Relaxed structures from a DFT study of Si2H6 adsorbed on Ni/Si-terminated NiSi(111) precovered with 1.9 Me-amd per nm²

They can include metastable forms and reference structures, such as a clean host or a free molecule. Learned potentials proposed many of the starting structures, and made any amorphous part.

A slab (C12H33N6Ni56Si66), relaxed in rev-vdW-DF2 with the first 68 atoms held:
173
Lattice="12.7812 0 0 -2.3901 12.0786 0 0 0 30" pbc="T T F"
Si 12.391 1.375 6
Si 5.402 4.395 6
Si 11.196 7.415 6
Si 4.207 10.434 6
Ni 7.761 0.351 6.214
Ni 0.773 3.371 6.214
Ni 6.566 6.391 6.214
Ni -0.422 9.41 6.214
Si 2.795 2.331 6.349
Si 8.588 5.351 6.349
Si 1.6 8.37 6.349
Si 7.393 11.39 6.349
Si 8.068 2.721 6.425
Si 1.08 5.741 6.425
Si 6.873 8.76 6.425
Si -0.115 11.78 6.425
Ni 10.09 1.681 6.56
Ni 3.102 4.701 6.56
Ni 8.895 7.72 6.56
Ni 1.907 10.74 6.56
Si 5.46 0.657 6.774
Si 11.253 3.677 6.774
Si 4.265 6.697 6.774
Si 10.058 9.716 6.774
Ni 4.741 2.824 7.511
Ni 10.534 5.844 7.511
Ni 3.546 8.863 7.511
Ni 9.339 11.883 7.511
Ni 1.213 1.257 7.78
Ni 7.006 4.277 7.78
Ni 0.018 7.296 7.78
Ni 5.811 10.316 7.78
Si 7.483 0.404 8.517
Si 0.494 3.424 8.517
Si 6.288 6.444 8.517
Si -0.7 9.463 8.517
Ni 8.646 2.4 8.731
Ni 1.658 5.42 8.731
Ni 7.451 8.439 8.731
Ni 0.463 11.459 8.731
Si 10.668 1.36 8.866
Si 3.16 1.75 8.942
Si 3.68 4.38 8.866
Si 8.953 4.77 8.942
Si 9.473 7.399 8.866
Si 1.965 7.789 8.942
Si 2.485 10.419 8.866
Si 7.758 10.809 8.942
Ni 5.182 0.71 9.077
Ni 10.975 3.73 9.077
Ni 3.987 6.749 9.077
Ni 9.78 9.769 9.077
Si 6.345 2.706 9.291
Si -0.643 5.725 9.291
Si 5.15 8.745 9.291
Si -1.838 11.765 9.291
Ni -0.166 1.853 10.028
Ni 5.627 4.873 10.028
Ni -1.362 7.892 10.028
Ni 4.432 10.912 10.028
Ni 9.087 0.286 10.296
Ni 2.099 3.306 10.296
Ni 7.892 6.325 10.296
Ni 0.904 9.345 10.296
Si 8.368 2.453 11.033
Si 1.38 5.472 11.033
Si 7.173 8.492 11.033
Si 0.185 11.512 11.033
Ni 3.738 1.447 11.242
Ni 8.335 10.477 11.215
Ni 9.529 4.466 11.251
Ni 2.534 7.493 11.287
Si 5.749 0.373 11.404
Si 11.512 3.387 11.407
Si 4.53 6.405 11.418
Si 10.375 9.43 11.426
Si 2.877 9.827 11.427
Si 11.016 0.773 11.47
Si 4.035 3.806 11.462
Si 9.851 6.802 11.493
Ni 6.039 2.728 11.555
Ni -0.914 5.743 11.605
Ni 4.906 8.756 11.573
Ni -2.12 11.788 11.58
Si 1.463 1.698 11.729
Si 7.261 4.717 11.746
Si 0.238 7.772 11.766
Si 6.041 10.809 11.768
Ni 0.645 3.878 12.579
Ni 6.457 6.907 12.575
Ni -0.475 9.966 12.618
Ni 7.606 0.914 12.655
Ni 8.736 8.377 12.813
Ni 1.785 11.378 12.781
Ni 9.933 2.323 12.864
Ni 2.93 5.332 12.855
Si 3.398 1.332 13.637
Ni 3.466 9.335 13.61
Si 7.954 10.421 13.59
Ni 11.479 0.414 13.693
Ni 4.469 3.424 13.71
Si 9.202 4.404 13.656
Ni 10.389 6.464 13.745
Si 2.155 7.366 13.671
Ni 1.069 1.479 13.87
Si 6.49 2.459 13.878
Ni 6.863 4.654 13.89
Ni 5.626 10.778 13.941
Si 11.899 2.682 13.998
Si -0.142 5.565 14.018
Si 4.873 5.731 14.039
Ni -0.112 7.8 13.958
Si 5.691 8.558 13.985
Si 10.668 8.848 14.001
Si -1.808 11.339 13.986
Si 2.235 3.577 14.212
Si 8.113 6.646 14.199
Si 1.286 9.693 14.227
Si 3.539 11.601 14.172
Si 9.296 0.543 14.263
N 11.942 3.46 15.578
N 4.969 6.557 15.606
C 0.165 4.551 15.714
N 7.38 7.058 15.734
C 6.023 7.618 15.705
N 1.536 4.002 15.767
N 3.019 11.832 15.946
N 1.202 10.307 15.972
H 7.253 0.691 16.252
H 10.35 2.352 16.348
H 3.205 5.69 16.319
H -0.166 8.759 16.29
H 3.204 7.466 16.405
C 10.869 3.305 16.541
H 10.109 4.111 16.468
C 3.842 6.564 16.524
C 1.946 11.281 16.537
C 6.275 0.626 16.753
H 5.864 1.646 16.831
H 2.854 2.764 16.825
H -1.089 5.944 16.815
H 8.908 6.149 16.83
H 4.822 9.084 16.768
H 6.574 9.354 16.844
C 0.16 9.68 16.799
C -0.1 5.47 16.904
H 0.659 6.267 16.905
C 5.793 8.579 16.869
H -0.729 10.326 16.902
C 1.876 3.25 16.97
C 7.938 6.638 17.01
H 1.13 2.46 17.187
H 7.28 5.914 17.525
H 11.25 3.277 17.574
H 5.161 3.982 17.599
H 4.175 6.514 17.575
H 8.117 7.491 17.688
H 6.445 0.21 17.756
H 5.829 8.076 17.849
H 0.543 9.407 17.793
H 1.954 3.911 17.851
H -0.051 4.943 17.871
C 1.541 11.777 17.902
H 0.45 11.77 18.005
H 4.278 0.723 18.066
H 1.957 11.147 18.707
Si 5.474 3.954 19.059
H 6.564 2.958 19.299
H 5.967 5.3 19.484
H 2.984 2.117 19.92
H 2.566 4.476 20.28
Si 3.602 3.403 20.362
H 4.013 3.255 21.791

A slab (C12H33N6Ni56Si66), relaxed in rev-vdW-DF2 with the first 68 atoms held:
173
Lattice="12.7812 0 0 -2.3901 12.0786 0 0 0 32.5" pbc="T T F"
Si 12.391 1.375 6
Si 5.402 4.395 6
Si 11.195 7.415 6
Si 4.207 10.434 6
Ni 7.761 0.351 6.214
Ni 0.773 3.371 6.214
Ni 6.566 6.391 6.214
Ni -0.422 9.41 6.214
Si 2.795 2.331 6.349
Si 8.588 5.351 6.349
Si 1.6 8.37 6.349
Si 7.393 11.39 6.349
Si 8.068 2.721 6.425
Si 1.08 5.741 6.425
Si 6.873 8.76 6.425
Si -0.115 11.78 6.425
Ni 10.09 1.681 6.56
Ni 3.102 4.701 6.56
Ni 8.895 7.721 6.56
Ni 1.907 10.74 6.56
Si 5.46 0.657 6.774
Si 11.253 3.677 6.774
Si 4.265 6.697 6.774
Si 10.058 9.716 6.774
Ni 4.741 2.824 7.511
Ni 10.534 5.844 7.511
Ni 3.546 8.863 7.511
Ni 9.339 11.883 7.511
Ni 1.213 1.257 7.78
Ni 7.007 4.277 7.78
Ni 0.018 7.296 7.78
Ni 5.811 10.316 7.78
Si 7.483 0.404 8.517
Si 0.494 3.424 8.517
Si 6.288 6.443 8.517
Si -0.701 9.463 8.517
Ni 8.646 2.4 8.731
Ni 1.658 5.42 8.731
Ni 7.451 8.439 8.731
Ni 0.463 11.459 8.731
Si 10.668 1.36 8.866
Si 3.16 1.75 8.942
Si 3.68 4.379 8.866
Si 8.953 4.77 8.942
Si 9.473 7.399 8.866
Si 1.965 7.789 8.942
Si 2.485 10.419 8.866
Si 7.758 10.809 8.942
Ni 5.182 0.71 9.077
Ni 10.975 3.73 9.077
Ni 3.987 6.749 9.077
Ni 9.78 9.769 9.077
Si 6.345 2.706 9.291
Si -0.643 5.725 9.291
Si 5.15 8.745 9.291
Si -1.838 11.765 9.291
Ni -0.167 1.853 10.028
Ni 5.627 4.873 10.028
Ni -1.362 7.892 10.028
Ni 4.432 10.912 10.028
Ni 9.087 0.286 10.296
Ni 2.099 3.305 10.296
Ni 7.892 6.325 10.296
Ni 0.903 9.345 10.296
Si 8.368 2.453 11.033
Si 1.38 5.472 11.033
Si 7.173 8.492 11.033
Si 0.185 11.512 11.033
Ni 9.535 4.466 11.249
Ni 2.555 7.49 11.248
Ni 3.737 1.419 11.259
Ni 8.304 10.51 11.284
Si 5.748 0.351 11.421
Si 11.55 3.398 11.41
Si 4.523 6.393 11.407
Si 10.319 9.441 11.405
Si 11.015 0.802 11.461
Si 4.045 3.764 11.463
Si 9.814 6.847 11.485
Si 2.878 9.816 11.47
Ni -2.154 11.802 11.526
Ni 6.075 2.711 11.552
Ni -0.94 5.774 11.602
Ni 4.886 8.753 11.597
Si 7.26 4.721 11.709
Si 0.289 7.726 11.706
Si 1.437 1.717 11.8
Si 6.011 10.803 11.767
Ni 0.712 3.886 12.538
Ni 6.424 6.91 12.58
Ni -0.55 9.929 12.611
Ni 7.632 0.938 12.68
Ni 9.946 2.366 12.842
Ni 1.715 11.285 12.823
Ni 2.964 5.28 12.857
Ni 8.786 8.437 12.916
Ni 11.498 0.441 13.687
Si 3.436 1.287 13.65
Ni 4.582 3.353 13.696
Si 9.169 4.406 13.654
Ni 10.248 6.478 13.731
Si 2.209 7.318 13.652
Ni 3.348 9.379 13.719
Si 7.94 10.454 13.681
Ni 6.857 4.569 13.836
Ni -0.132 7.454 13.831
Si -1.605 11.584 13.771
Ni 5.622 10.762 13.941
Si 3.61 11.775 13.941
Ni 1.087 1.69 14.029
Si 11.897 2.819 14.012
Si -0.653 5.259 13.983
Si 4.888 5.669 14.008
Si 5.561 8.529 14.031
Si 10.813 8.754 14.082
Si 9.27 0.644 14.234
Si 6.589 2.333 14.153
Si 2.365 3.534 14.238
Si 8.018 6.645 14.199
Si 1.029 9.461 14.192
N 4.934 6.429 15.608
C 5.924 7.54 15.728
N 7.302 7.013 15.767
N -1.805 9.352 15.855
N 0.516 9.885 15.92
N 9.04 1.046 16.024
N 6.904 2.056 16.011
H 9.026 8.608 16.07
H 11.078 0.622 16.197
H 5.129 3.15 16.17
H 2.567 10.122 16.234
H 3.289 5.378 16.35
H 3.086 7.142 16.424
C 3.827 6.322 16.539
C -0.722 9.862 16.468
C 9.728 9.248 16.622
C 7.931 1.491 16.651
H 9.249 10.234 16.741
C 1.628 10.379 16.747
C 5.78 2.549 16.823
H 8.644 5.776 16.8
C 10.202 0.701 16.858
C 5.662 8.459 16.919
H 4.661 8.911 16.85
H 6.399 9.276 16.895
H 1.601 11.479 16.851
C 7.678 6.277 16.969
H 5.172 1.719 17.222
H 6.927 5.502 17.219
H 7.682 11.811 17.372
H 10.407 1.488 17.599
H 6.126 3.187 17.65
H 4.175 6.31 17.585
H 9.898 8.797 17.611
H 1.637 9.912 17.743
H 7.792 6.945 17.842
C -0.892 10.457 17.843
H 5.744 7.939 17.889
H -1.912 10.825 17.988
H -0.208 11.301 17.989
C 7.837 1.322 18.148
H 6.811 1.068 18.439
H 8.498 0.529 18.508
H -0.684 9.713 18.632
H 8.106 2.254 18.673
H 2.217 11.822 19.994
Si 5.073 0.034 21.386
H 4.059 11.553 21.543
H 5.143 1.516 21.556
H 1.151 9.687 22.767
H -0.152 11.733 22.783
Si 1.219 11.167 22.954
H 1.686 11.454 24.342

A slab (C12H33N6Ni56Si66), relaxed in rev-vdW-DF2 with the first 68 atoms held:
173
Lattice="12.7812 0 0 -2.3901 12.0786 0 0 0 32.5" pbc="T T F"
Si 12.391 1.375 6
Si 5.402 4.395 6
Si 11.195 7.415 6
Si 4.207 10.434 6
Ni 7.761 0.351 6.214
Ni 0.773 3.371 6.214
Ni 6.566 6.391 6.214
Ni -0.422 9.41 6.214
Si 2.795 2.331 6.349
Si 8.588 5.351 6.349
Si 1.6 8.37 6.349
Si 7.393 11.39 6.349
Si 8.068 2.721 6.425
Si 1.08 5.741 6.425
Si 6.873 8.76 6.425
Si -0.115 11.78 6.425
Ni 10.09 1.681 6.56
Ni 3.102 4.701 6.56
Ni 8.895 7.721 6.56
Ni 1.907 10.74 6.56
Si 5.46 0.657 6.774
Si 11.253 3.677 6.774
Si 4.265 6.697 6.774
Si 10.058 9.716 6.774
Ni 4.741 2.824 7.511
Ni 10.534 5.844 7.511
Ni 3.546 8.863 7.511
Ni 9.339 11.883 7.511
Ni 1.213 1.257 7.78
Ni 7.007 4.277 7.78
Ni 0.018 7.296 7.78
Ni 5.811 10.316 7.78
Si 7.483 0.404 8.517
Si 0.494 3.424 8.517
Si 6.288 6.443 8.517
Si -0.701 9.463 8.517
Ni 8.646 2.4 8.731
Ni 1.658 5.42 8.731
Ni 7.451 8.439 8.731
Ni 0.463 11.459 8.731
Si 10.668 1.36 8.866
Si 3.16 1.75 8.942
Si 3.68 4.379 8.866
Si 8.953 4.77 8.942
Si 9.473 7.399 8.866
Si 1.965 7.789 8.942
Si 2.485 10.419 8.866
Si 7.758 10.809 8.942
Ni 5.182 0.71 9.077
Ni 10.975 3.73 9.077
Ni 3.987 6.749 9.077
Ni 9.78 9.769 9.077
Si 6.345 2.706 9.291
Si -0.643 5.725 9.291
Si 5.15 8.745 9.291
Si -1.838 11.765 9.291
Ni -0.167 1.853 10.028
Ni 5.627 4.873 10.028
Ni -1.362 7.892 10.028
Ni 4.432 10.912 10.028
Ni 9.087 0.286 10.296
Ni 2.099 3.305 10.296
Ni 7.892 6.325 10.296
Ni 0.903 9.345 10.296
Si 8.368 2.453 11.033
Si 1.38 5.472 11.033
Si 7.173 8.492 11.033
Si 0.185 11.512 11.033
Ni 9.535 4.465 11.249
Ni 2.555 7.49 11.248
Ni 3.737 1.42 11.259
Ni 8.303 10.51 11.285
Si 5.747 0.351 11.423
Si 11.552 3.399 11.411
Si 4.524 6.393 11.407
Si 10.319 9.44 11.406
Si 11.015 0.802 11.46
Si 4.046 3.764 11.464
Si 9.814 6.847 11.486
Si 2.878 9.816 11.47
Ni -2.154 11.801 11.525
Ni 6.076 2.709 11.552
Ni -0.94 5.774 11.603
Ni 4.887 8.754 11.598
Si 7.259 4.721 11.709
Si 0.289 7.726 11.707
Si 1.436 1.717 11.799
Si 6.011 10.805 11.768
Ni 0.713 3.887 12.54
Ni 6.423 6.913 12.583
Ni -0.55 9.928 12.611
Ni 7.632 0.94 12.684
Ni 9.948 2.367 12.842
Ni 1.713 11.284 12.824
Ni 2.964 5.28 12.856
Ni 8.786 8.438 12.917
Si 3.438 1.289 13.647
Ni 11.504 0.44 13.684
Ni 4.587 3.352 13.696
Si 9.167 4.407 13.65
Ni 10.249 6.478 13.732
Si 2.208 7.318 13.653
Ni 3.347 9.378 13.719
Si 7.941 10.457 13.682
Ni 6.856 4.578 13.84
Ni -0.132 7.455 13.832
Si -1.594 11.591 13.767
Ni 5.622 10.765 13.945
Si 3.608 11.771 13.938
Ni 1.092 1.694 14.028
Si 11.9 2.82 14.012
Si -0.65 5.261 13.984
Si 4.884 5.67 14.011
Si 5.559 8.53 14.032
Si 6.604 2.345 14.148
Si 10.811 8.753 14.082
Si 9.276 0.644 14.235
Si 2.37 3.536 14.24
Si 8.018 6.648 14.2
Si 1.027 9.461 14.194
N 4.932 6.429 15.613
C 5.923 7.541 15.731
N 7.301 7.014 15.767
N -1.812 9.36 15.852
N 0.508 9.898 15.917
N 9.058 1.063 16.022
N 6.918 2.065 16.007
H 9.029 8.595 16.078
H 11.094 0.62 16.182
H 5.117 3.119 16.151
H 2.555 10.148 16.242
H 3.286 5.381 16.361
H 3.079 7.146 16.417
C 3.822 6.328 16.541
C -0.733 9.886 16.458
C 7.958 1.529 16.649
C 9.722 9.252 16.622
H 9.229 10.233 16.727
C 1.611 10.416 16.739
C 5.796 2.567 16.817
H 8.654 5.794 16.805
H 1.579 11.518 16.812
C 10.229 0.736 16.851
C 5.66 8.46 16.921
H 4.658 8.908 16.853
H 6.394 9.282 16.892
C 7.686 6.291 16.974
H 6.94 5.515 17.235
H 5.221 1.741 17.268
H 7.702 11.867 17.403
H 10.456 1.547 17.559
H 6.14 3.255 17.605
H 4.168 6.328 17.588
H 9.9 8.816 17.617
H 1.61 9.975 17.747
H 7.801 6.967 17.841
C -0.906 10.523 17.814
H 5.748 7.943 17.891
H -0.267 11.409 17.904
H -1.941 10.84 17.974
C 7.897 1.423 18.154
H 8.545 0.626 18.529
H 6.874 1.215 18.486
H 8.212 2.368 18.628
H -0.633 9.829 18.626
H 0.601 7.604 19.842
H 10.992 7.2 19.863
Si -0.595 7.451 20.725
H -0.077 4.411 21.53
H -0.806 8.739 21.453
Si -0.283 5.701 22.252
H 11.301 5.568 23.134
H 0.91 5.967 23.107

A slab (C12H27N6Ni56Si64), relaxed in rev-vdW-DF2 with the first 68 atoms held:
165
Lattice="12.7812 0 0 -2.3901 12.0786 0 0 0 30" pbc="T T F"
Si 12.391 1.375 6
Si 5.402 4.395 6
Si 11.195 7.415 6
Si 4.207 10.434 6
Ni 7.761 0.351 6.214
Ni 0.773 3.371 6.214
Ni 6.566 6.391 6.214
Ni -0.422 9.41 6.214
Si 2.795 2.331 6.349
Si 8.588 5.351 6.349
Si 1.6 8.37 6.349
Si 7.393 11.39 6.349
Si 8.068 2.721 6.425
Si 1.08 5.741 6.425
Si 6.873 8.76 6.425
Si -0.115 11.78 6.425
Ni 10.09 1.681 6.56
Ni 3.102 4.701 6.56
Ni 8.895 7.721 6.56
Ni 1.907 10.74 6.56
Si 5.46 0.657 6.774
Si 11.253 3.677 6.774
Si 4.265 6.697 6.774
Si 10.058 9.716 6.774
Ni 4.741 2.824 7.511
Ni 10.534 5.844 7.511
Ni 3.546 8.863 7.511
Ni 9.339 11.883 7.511
Ni 1.213 1.257 7.78
Ni 7.007 4.277 7.78
Ni 0.018 7.296 7.78
Ni 5.811 10.316 7.78
Si 7.483 0.404 8.517
Si 0.494 3.424 8.517
Si 6.288 6.443 8.517
Si -0.701 9.463 8.517
Ni 8.646 2.4 8.731
Ni 1.658 5.42 8.731
Ni 7.451 8.439 8.731
Ni 0.463 11.459 8.731
Si 10.668 1.36 8.866
Si 3.16 1.75 8.942
Si 3.68 4.379 8.866
Si 8.953 4.77 8.942
Si 9.473 7.399 8.866
Si 1.965 7.789 8.942
Si 2.485 10.419 8.866
Si 7.758 10.809 8.942
Ni 5.182 0.71 9.077
Ni 10.975 3.73 9.077
Ni 3.987 6.749 9.077
Ni 9.78 9.769 9.077
Si 6.345 2.706 9.291
Si -0.643 5.725 9.291
Si 5.15 8.745 9.291
Si -1.838 11.765 9.291
Ni -0.167 1.853 10.028
Ni 5.627 4.873 10.028
Ni -1.362 7.892 10.028
Ni 4.432 10.912 10.028
Ni 9.087 0.286 10.296
Ni 2.099 3.305 10.296
Ni 7.892 6.325 10.296
Ni 0.903 9.345 10.296
Si 8.368 2.453 11.033
Si 1.38 5.472 11.033
Si 7.173 8.492 11.033
Si 0.185 11.512 11.033
Ni 3.743 1.439 11.249
Ni 2.548 7.479 11.246
Ni 8.329 10.478 11.229
Ni 9.534 4.47 11.256
Si 5.755 0.358 11.416
Si 11.502 3.368 11.406
Si 4.034 3.809 11.447
Si 4.541 6.415 11.406
Si 10.318 9.407 11.416
Si 11.035 0.742 11.479
Si 9.845 6.796 11.466
Si 2.865 9.817 11.501
Ni 6.046 2.73 11.579
Ni -0.918 5.729 11.58
Ni 4.888 8.766 11.61
Ni -2.104 11.759 11.57
Si 1.464 1.704 11.71
Si 7.267 4.713 11.737
Si 0.281 7.743 11.724
Si 6.04 10.796 11.769
Ni 7.682 0.89 12.55
Ni 0.619 3.89 12.574
Ni 6.455 6.886 12.573
Ni -0.546 9.92 12.57
Ni 2.946 5.361 12.831
Ni 8.731 8.314 12.844
Ni 1.757 11.398 12.82
Ni 9.944 2.275 12.856
Si 3.353 1.358 13.635
Si 2.201 7.418 13.646
Si 7.988 10.358 13.626
Ni 11.604 0.318 13.699
Ni 4.436 3.424 13.689
Si 9.175 4.326 13.665
Ni 10.343 6.369 13.701
Ni 3.391 9.47 13.749
Ni 1.061 1.639 13.844
Ni 6.834 4.487 13.864
Ni -0.118 7.691 13.857
Ni 5.657 10.78 13.948
Si 6.351 2.269 13.97
Si 11.846 2.646 14.027
Si -0.249 5.49 14.021
Si 4.902 5.698 14.006
Si 5.687 8.561 14.009
Si 10.651 8.687 14.042
Si -1.382 11.516 14.007
Si 3.685 11.867 14.03
Si 9.376 0.5 14.21
Si 2.225 3.659 14.206
Si 8.073 6.549 14.208
Si 1.118 9.674 14.194
N 11.908 3.407 15.619
N 4.96 6.512 15.564
N 10.733 9.512 15.606
C 0.112 4.521 15.724
C 6.003 7.567 15.7
N 0.354 10.007 15.734
C -1.003 10.575 15.708
N 1.491 3.999 15.763
N 7.357 6.981 15.752
H 3.232 5.571 16.26
H 8.965 8.642 16.297
H 10.325 2.3 16.413
H 10.049 4.057 16.455
C 3.896 6.398 16.545
C 9.619 9.492 16.542
H 8.999 10.409 16.481
C 10.823 3.271 16.573
H 3.271 7.312 16.592
H 2.868 2.837 16.84
H -1.157 5.918 16.803
H 1.795 8.969 16.839
H 4.795 9.019 16.778
H -2.184 12.055 16.78
H 1.967 0.203 16.869
C -0.159 5.461 16.895
H 8.683 5.785 16.851
H 0.584 6.272 16.873
C 5.76 8.502 16.883
H 6.544 9.273 16.891
C -1.224 11.528 16.88
C 1.905 3.345 17.001
C 7.71 6.281 16.985
C 0.852 9.509 17.009
H 6.965 5.505 17.242
H 1.164 2.59 17.321
H 0.133 8.809 17.476
H 11.191 3.293 17.61
H 4.291 6.197 17.555
H 9.967 9.374 17.582
H 1.06 10.326 17.721
H 2.042 4.071 17.822
H 7.805 6.978 17.835
H -0.094 4.957 17.873
H 5.772 7.978 17.851
H -1.206 11.017 17.856
